Calculated properties

compound & symmetry & case & functional & remark & result \\
\hline
Al₄AuPt & P4/mmm & - & SCAN+rVV10 & - & density of states within about 0.4 eV of the Fermi level 0.351 states/eV per atom \\
NbHf₄C₂N₃ & Cm & Cl at the C position (site 1 of 2), 1-in-6 replacement & r2SCAN+SOC & - & density of states within about 0.4 eV of the Fermi level 0.311 states/eV per atom \\
MoWNbS₆ & P3m1 & vanadium at the Nb position, 1-in-4 replacement & r2SCAN+D3(BJ) & - & density of states within about 0.4 eV of the Fermi level 0.152 states/eV per atom; spin polarisation near the Fermi level -6.85 %; net spin moment of the cell 2.192 μB; largest spin moment on one atom 1.298 μB \\
Zn₂ZrHf₅O₂ & Amm2 & - & DFT-r2SCAN & - & density of states within about 0.4 eV of the Fermi level 0.559 states/eV per atom; shear modulus (Hill average) 89.98 GPa; Young's modulus (Hill average) 226.8 GPa; energy of mixing from Zr3ZnO and Hf3ZnO in the Cmcm structure 0.581 meV/atom; Poisson's ratio (Hill average) 0.260; longitudinal speed of sound in a polycrystal 4.876 km/s \\
Cu₃Pt & Pm3̄m & - & WC & - & density of states within about 0.4 eV of the Fermi level 0.455 states/eV per atom \\
CuZr₂Si₄ & Cmcm & Hf at the Zr position (10-fold site), 12.5% Hf doping & HSEsol & - & density of states within about 0.4 eV of the Fermi level 0.204 states/eV per atom \\
MnLiTlRbH₆ & P3m1 & - & DFT (LDA) & - & density of states within about 0.4 eV of the Fermi level 0.320 states/eV per atom; spin polarisation near the Fermi level -97.30 %; largest spin moment on one atom 2.039 μB \\
ZnNiPtTi & I4̄m2 & - & DFT-PBEsol & - & density of states within about 0.4 eV of the Fermi level 0.670 states/eV per atom \\
Al₃CuCo & R3m & - & DFT-HSE06 & - & density of states within about 0.4 eV of the Fermi level 0.294 states/eV per atom; spin polarisation near the Fermi level -18.00 %; largest spin moment on one atom 1.874 μB \\
AlIn₆P₃As₄ & Cm & Sn at the As position (site 4 of 4), 1-in-12 replacement & optB88-vdW & - & density of states within about 0.4 eV of the Fermi level 0.439 states/eV per atom \\
WNbSi₂C₄ & P3m1 & N at the C position (next to 1 Si and 3 W), 1-in-16 replacement & DFT-HSE06 & - & density of states within about 0.4 eV of the Fermi level 0.188 states/eV per atom \\
SnTe & Pnma & Pb at the Sn position, 1-in-16 replacement & rVV10 & - & density of states within about 0.4 eV of the Fermi level 0.084 states/eV per atom \\
Ga₄Au₂Sc₃ & C2/m & Ge at the Ga position (next to 1 Au and 2 Ga), 1-in-16 replacement & DFT (LDA) & - & density of states within about 0.4 eV of the Fermi level 0.487 states/eV per atom \\
MnFeCo2Ni4 & P-4m2 & Li substituting for Mn, 1 in 4 & DFT-PBEsol & - & density of states within about 0.4 eV of the Fermi level 1.115 states/eV per atom; spin polarisation near the Fermi level -13.00 %; net spin moment of the cell 39.25 μB; largest spin moment on one atom 2.786 μB \\
Al₂PtRh & Cmmm & neutral Rh antisite on the Al site, periodic cell with 32 atoms & DFT-r2SCAN & - & density of states within about 0.4 eV of the Fermi level 0.304 states/eV per atom \\
CuNiZr₄ & I422 & Hf at the Zr position, 1-in-16 replacement & HISS & doubtful: the cells may differ in a second way, such as a distortion that only some of them made, so their differences needn't come from the stated change & density of states within about 0.4 eV of the Fermi level 0.734 states/eV per atom \\
Al₄CuNiCo₂ & P4/mmm & neutral missing Co atom, periodic cell with 32 atoms & DFT-PBEsol & - & density of states within about 0.4 eV of the Fermi level 0.498 states/eV per atom; spin polarisation near the Fermi level -2.68 %; net spin moment of the cell 1.331 μB; largest spin moment on one atom 0.330 μB \\
In₄AgNi & P4/mmm & neutral missing In atom, periodic cell with 24 atoms & HSE03 & - & density of states within about 0.4 eV of the Fermi level 0.360 states/eV per atom \\
Ga₃In₄As₂Sb₅ & P1 & neutral As antisite on the Ga site (next to 6 Sb), periodic cell with 28 atoms & DFT-PBEsol & - & density of states within about 0.4 eV of the Fermi level 0.506 states/eV per atom \\
NiFe₇B₄ & Amm2 & neutral missing Fe atom (site 2 of 5), periodic cell with 36 atoms & r2SCAN+rVV10 & - & density of states within about 0.4 eV of the Fermi level 0.455 states/eV per atom; spin polarisation near the Fermi level -42.53 %; net spin moment of the cell 47.68 μB; largest spin moment on one atom 2.717 μB \\
MnCoPd6 & P4/mmm & neutral Co vacancy, 32-atom cell & HSE12s & doubtful: the run may have ended in a false, metastable or unconverged electronic or spin state & density of states within about 0.4 eV of the Fermi level 0.401 states/eV per atom; spin polarisation near the Fermi level -42.68 %; net spin moment of the cell 32.42 μB \\
RuTiBa₂O₆ & P4/mmm & - & DFT-PBEsol & - & density of states within about 0.4 eV of the Fermi level 0.358 states/eV per atom; largest spin moment on one atom 0.000 μB \\
WZr₂Hf₂C₅ & R3m & Mo at the Hf position (site 2 of 2), 1-in-6 replacement & optB86b-vdW & doubtful: the cells may differ in a second way, such as a distortion that only some of them made, so their differences needn't come from the stated change & density of states within about 0.4 eV of the Fermi level 0.265 states/eV per atom \\
Au₄Pd₃Sc₂ & C2/m & - & DFT-r2SCAN & - & density of states within about 0.4 eV of the Fermi level 0.439 states/eV per atom \\
Pd3Se4 & I41/amd & Cl substituting for Se, 1 in 16 & BEEF-vdW & - & density of states within about 0.4 eV of the Fermi level 0.586 states/eV per atom \\
Au₄Y₃Si₄ & Immm & Ag at the Au position (3-fold site), 25% Ag doping & DFT-HSE06 & - & density of states within about 0.4 eV of the Fermi level 0.301 states/eV per atom \\
NiTa₈B₆ & Amm2 & pair arrangement: intermediate & DFT-PBEsol & - & density of states within about 0.4 eV of the Fermi level 0.499 states/eV per atom; interaction energy of the pair (negative for attraction) -0.659 eV \\
Nb₂Si₃C₅ & P3m1 & neutral missing C atom (site 1 of 5), periodic cell with 40 atoms & vdW-DF-C09 & - & density of states within about 0.4 eV of the Fermi level 0.330 states/eV per atom \\
Ni₄TiHf & F4̄3m & - & DFT-r2SCAN & - & density of states within about 0.4 eV of the Fermi level 1.019 states/eV per atom \\
W₃NbS₆Se₂ & P6̄m2 & neutral missing S atom (site 1 of 3), periodic cell with 36 atoms & r2SCAN+rVV10 & - & density of states within about 0.4 eV of the Fermi level 0.230 states/eV per atom \\
mitrofanovite Pt3Te4 & R-3m & Lu substituting for Pt (next to 6 Te), 1 in 21 & HSE12s & - & density of states within about 0.4 eV of the Fermi level 0.306 states/eV per atom \\
Ba3ZrRu2O9 & P63/mmc & W substituting for Ru, 1 in 4 & DFT (LDA) & - & density of states within about 0.4 eV of the Fermi level 0.356 states/eV per atom \\